First-principles data

GaP (P6_3/mmc)
functional: GGA-PBE
N(E) within ~0.2 eV of EF: 0.342 states/eV per atom